formula  symmetry  case  theory  remark  result  experiment
RbKPtP2  Cmcm, No. 63  -  r2SCAN+rVV10  -  calculated energy gap 0.75 eV  -
Zn2SeS3  P21  -  r²SCAN  -  enthalpy of formation -0.48 eV per atom  -
MgTeCl6  P-31m  -  r2SCAN+rVV10  -  net magnetization 0.00 Bohr magnetons per atom  -
mercury dibromide  Cmc21, No. 36  -  HSE06+D3  -  calculated minimum direct band gap 3.47 eV; density 6.37 g/cm^3; energy above the lowest-energy combination of other phases -133 meV atom⁻¹  band gap = 3.5 eV (end member of Hg(BrxI1-x)2), density = 6.109 g/cm³ (rhombic, 298 K)
PdTeIBr  P-1, No. 2  -  HSE  -  calculated energy gap 0.85 eV  -
ScCrB4  Cmmm, No. 65  -  DFT-LDA  -  TDDFT absorption depth at 30.4 nm 11.6 nm; TDDFT absorption depth at 58.4 nm 9.0 nm; TDDFT reflectance at 30.4 nm 2.29 %; TDDFT reflectance at 58.4 nm 27.0 %  -
ThTc2  P63/mmc, No. 194  -  r2SCAN, from the Fermi surface  -  directionally averaged Drude plasma energy 3.75 eV  -
Nb6GeSb  Pm-3  (201) surface  r²SCAN  -  workfunction 3.98 eV  -
magnesium dioxide  P63/mmc, No. 194  -  HSE06, of the electrons alone, at long wavelengths  -  birefringence Δn 0.263; n 1.656  -
SrPuCl4  C2/c  -  r2SCAN+rVV10  -  calculated energy gap 0.63 eV  -
Ba(ClO3)2·H2O  C2/c, No. 15  -  r²SCAN  -  calculated energy gap 5.82 eV  -
Cs3SiS3  C2/m, No. 12  -  r2SCAN+rVV10  -  net magnetization 0.00 Bohr magnetons per atom  -
RbNaNb2O6  R3, No. 146  -  r2SCAN+rVV10  -  εs 43.2  -
Li2AuGe  F-43m  -  anisotropic Eliashberg theory in PBEsol  -  superconducting critical temperature Tc (anisotropic Migdal–Eliashberg) 0.6 K  -
Nb3TeI7  P3m1, No. 156  gap: G0W0, wavelength: 1064, thickness: 500  an independent-particle absorption spectrum (r2SCAN+rVV10, shifted to G0W0's gap)  on G0W0's gap  α at λ = 1064 nm 0.66 per μm; n(1064 nm) 3.33; refractive-index anisotropy at 1064 nm 0.328  -
SrErMg2  P4/mmm  -  PBEsol, Reuss's bound at 300 K  -  BR (300 K, PBEsol) 28.9 GPa  -